Relaxed structures from a DFT study of CO adsorbed on Al/Rh-terminated RhAl(110) precovered with 5.9 Al(CH3) per nm²

They can include metastable forms and reference structures, such as a clean host or a free molecule. Learned potentials proposed many of the starting structures, and made any amorphous part.

A slab (Al38C7H18ORh32), relaxed in rev-vdW-DF2 with the first 32 atoms held:
96
Lattice="10.3569 0 0 -3.4523 9.7646 0 0 0 25" pbc="T T F"
Rh 0.863 1.221 6
Al 3.452 1.221 6
Rh 6.042 1.221 6
Al 8.631 1.221 6
Al 0 3.662 6
Rh 2.589 3.662 6
Al 5.178 3.662 6
Rh 7.768 3.662 6
Rh -0.863 6.103 6
Al 1.726 6.103 6
Rh 4.315 6.103 6
Al 6.905 6.103 6
Al -1.726 8.544 6
Rh 0.863 8.544 6
Al 3.452 8.544 6
Rh 6.042 8.544 6
Al 0 0 8.114
Rh 2.589 0 8.114
Al 5.178 0 8.114
Rh 7.768 0 8.114
Rh -0.863 2.441 8.114
Al 1.726 2.441 8.114
Rh 4.315 2.441 8.114
Al 6.905 2.441 8.114
Al -1.726 4.882 8.114
Rh 0.863 4.882 8.114
Al 3.452 4.882 8.114
Rh 6.042 4.882 8.114
Rh -2.589 7.324 8.114
Al 0 7.324 8.114
Rh 2.589 7.324 8.114
Al 5.179 7.324 8.114
Rh 0.852 1.224 10.246
Al 3.448 1.214 10.216
Rh 6.059 1.2 10.213
Al 8.624 1.229 10.226
Al -0.009 3.666 10.23
Rh 2.567 3.679 10.219
Al 5.176 3.664 10.217
Rh -0.841 6.086 10.219
Al 1.735 6.099 10.23
Al 6.907 6.101 10.217
Rh 0.874 8.54 10.246
Al 3.459 8.536 10.226
Al -1.722 8.551 10.216
Rh 6.024 8.565 10.213
Rh 7.761 3.673 10.252
Rh 4.322 6.092 10.252
Al 10.341 0.013 12.339
Al 1.739 2.433 12.295
Rh 4.287 2.398 12.284
Al 6.825 2.449 12.298
Al -0.013 7.332 12.295
Al 5.258 7.316 12.298
Rh -2.561 7.366 12.284
Al 1.742 9.752 12.339
Rh 7.768 0 12.441
Rh 9.459 2.464 12.446
Al 3.463 4.823 12.375
Al -1.737 4.942 12.375
Rh 0.863 4.882 12.448
Rh 2.623 7.301 12.446
Rh 2.589 0 12.469
Rh 6.042 4.882 12.49
Al 3.58 1.322 14.317
Al -1.854 8.443 14.317
Al 8.405 1.374 14.367
Al 0.16 3.537 14.368
C 6.042 4.882 14.351
Al 1.566 6.228 14.368
Al 3.678 8.391 14.367
O 6.041 4.882 15.514
C 3.874 1.346 16.261
C 7.925 1.695 16.255
C 0.589 3.218 16.271
C 1.135 6.548 16.271
C 4.156 8.07 16.255
C -2.149 8.42 16.261
H 6.939 1.264 16.485
H 0.569 2.141 16.502
H 7.866 2.778 16.45
H 1.59 3.599 16.528
H 0.134 6.167 16.527
H 4.215 6.987 16.451
H 1.155 7.625 16.501
H 5.142 8.501 16.486
H 4.504 0.488 16.557
H 4.401 2.264 16.566
H 7.683 7.5 16.566
H -2.78 9.277 16.556
H 2.94 1.276 16.839
H -1.215 8.492 16.839
H -0.132 3.707 16.945
H 1.855 6.059 16.946
H 8.646 1.266 16.968
H 3.434 8.499 16.967

A slab (Al38C7H18ORh32), relaxed in rev-vdW-DF2 with the first 32 atoms held:
96
Lattice="10.3569 0 0 -3.4523 9.7646 0 0 0 25" pbc="T T F"
Rh 0.863 1.221 6
Al 3.452 1.221 6
Rh 6.042 1.221 6
Al 8.631 1.221 6
Al 0 3.662 6
Rh 2.589 3.662 6
Al 5.178 3.662 6
Rh 7.768 3.662 6
Rh -0.863 6.103 6
Al 1.726 6.103 6
Rh 4.315 6.103 6
Al 6.905 6.103 6
Al -1.726 8.544 6
Rh 0.863 8.544 6
Al 3.452 8.544 6
Rh 6.042 8.544 6
Al 0 0 8.114
Rh 2.589 0 8.114
Al 5.178 0 8.114
Rh 7.768 0 8.114
Rh -0.863 2.441 8.114
Al 1.726 2.441 8.114
Rh 4.315 2.441 8.114
Al 6.905 2.441 8.114
Al -1.726 4.882 8.114
Rh 0.863 4.882 8.114
Al 3.452 4.882 8.114
Rh 6.042 4.882 8.114
Rh -2.589 7.324 8.114
Al 0 7.324 8.114
Rh 2.589 7.324 8.114
Al 5.179 7.324 8.114
Rh 0.842 1.242 10.221
Al 3.457 1.218 10.197
Rh 6.071 1.199 10.228
Al 8.634 1.22 10.223
Al 0.001 3.661 10.192
Rh 2.563 3.675 10.221
Al 5.179 3.662 10.217
Rh 7.765 3.665 10.239
Rh -0.867 6.105 10.239
Al 1.728 6.1 10.223
Al 6.893 6.111 10.234
Al -1.726 8.544 10.217
Rh 0.893 8.523 10.228
Al 3.453 8.544 10.24
Rh 4.314 6.105 10.261
Rh 6.039 8.545 10.261
Al 0.033 0.018 12.314
Al 6.917 2.436 12.323
Rh 4.345 2.464 12.28
Al 3.447 4.845 12.314
Al 8.566 4.928 12.284
Al 0.009 7.314 12.323
Rh -0.875 9.729 12.28
Al 5.105 0.052 12.364
Al 1.833 2.366 12.402
Rh -0.797 2.513 12.449
Rh 0.818 4.796 12.449
Al 5.165 7.333 12.351
Rh 7.772 0.022 12.471
Rh 6.039 4.882 12.486
Rh -2.589 7.326 12.486
Rh 2.57 7.312 12.471
C -0.292 3.868 13.911
Al 5.102 3.444 14.319
Al -1.547 8.69 14.319
Al 8.797 1.168 14.355
Al 1.83 5.964 14.355
Al 6.839 6.149 14.41
Al 3.304 8.649 14.384
O -0.551 4.051 15.07
C 9.19 1.238 16.277
C 5.094 3.089 16.254
C 1.893 5.57 16.277
C -1.214 8.813 16.254
C 3.034 8.84 16.33
H -0.172 1.682 16.435
H 4.764 2.053 16.433
H 1.809 4.483 16.435
C 6.629 6.297 16.363
H -0.347 9.469 16.434
H 6.535 0.131 16.638
H 2.055 8.441 16.638
H 9.162 0.244 16.746
H 6.089 3.219 16.708
H 2.819 5.93 16.749
H 5.663 5.89 16.699
H 6.698 7.342 16.702
H -1.004 7.83 16.706
H 8.464 1.878 16.807
H 4.398 3.754 16.792
H 1.046 6.038 16.805
H -2.072 9.246 16.793
H 7.422 5.73 16.88
H 3.804 8.296 16.902

A slab (Al38C6H18Rh32), relaxed in rev-vdW-DF2 with the first 32 atoms held:
94
Lattice="10.3569 0 0 -3.4523 9.7646 0 0 0 25" pbc="T T F"
Rh 0.863 1.221 6
Al 3.452 1.221 6
Rh 6.042 1.221 6
Al 8.631 1.221 6
Al 0 3.662 6
Rh 2.589 3.662 6
Al 5.178 3.662 6
Rh 7.768 3.662 6
Rh -0.863 6.103 6
Al 1.726 6.103 6
Rh 4.315 6.103 6
Al 6.905 6.103 6
Al -1.726 8.544 6
Rh 0.863 8.544 6
Al 3.452 8.544 6
Rh 6.042 8.544 6
Al 0 0 8.114
Rh 2.589 0 8.114
Al 5.178 0 8.114
Rh 7.768 0 8.114
Rh -0.863 2.441 8.114
Al 1.726 2.441 8.114
Rh 4.315 2.441 8.114
Al 6.905 2.441 8.114
Al -1.726 4.882 8.114
Rh 0.863 4.882 8.114
Al 3.452 4.882 8.114
Rh 6.042 4.882 8.114
Rh -2.589 7.324 8.114
Al 0 7.324 8.114
Rh 2.589 7.324 8.114
Al 5.179 7.324 8.114
Rh 0.857 1.22 10.235
Al 3.454 1.221 10.227
Rh 6.06 1.206 10.217
Al 8.626 1.223 10.231
Rh 7.809 3.638 10.217
Al -0.003 3.666 10.233
Rh 2.572 3.683 10.222
Al 5.188 3.685 10.227
Rh -0.846 6.082 10.222
Al 1.729 6.099 10.233
Rh 4.275 6.127 10.217
Al 6.895 6.08 10.227
Al -1.727 8.543 10.227
Rh 0.869 8.544 10.235
Al 3.457 8.542 10.231
Rh 6.023 8.558 10.217
Al 10.342 0.004 12.333
Al 1.747 2.433 12.29
Rh 4.289 2.403 12.299
Al 6.811 2.502 12.34
Rh 6.042 4.882 12.252
Al -0.021 7.331 12.29
Al 5.272 7.263 12.34
Rh -2.563 7.362 12.299
Al 1.741 9.76 12.333
Rh 7.768 0 12.442
Rh 9.474 2.454 12.449
Al 3.521 4.828 12.435
Rh 0.863 4.882 12.444
Al 8.562 4.937 12.435
Rh 2.609 7.311 12.449
Rh 2.589 0 12.465
Al 3.589 1.33 14.32
Al -1.863 8.434 14.32
Al 8.392 1.381 14.368
Al 0.164 3.539 14.367
Al 1.562 6.226 14.367
Al 3.691 8.383 14.368
C 3.864 1.312 16.269
C 7.931 1.696 16.262
C 0.597 3.219 16.269
C 1.128 6.546 16.269
C 4.152 8.068 16.262
C -2.137 8.453 16.269
H 6.938 1.281 16.492
H 0.562 2.143 16.502
H 7.895 2.778 16.465
H 1.604 3.586 16.52
H 0.121 6.179 16.519
H 4.188 6.986 16.464
H 1.163 7.622 16.501
H 5.146 8.482 16.491
H 4.471 0.435 16.554
H 4.406 2.214 16.594
H 7.677 7.551 16.594
H -2.745 9.329 16.554
H 2.923 1.252 16.835
H -1.196 8.514 16.835
H -0.112 3.72 16.946
H 1.838 6.045 16.946
H 8.647 1.248 16.967
H 3.436 8.516 16.967
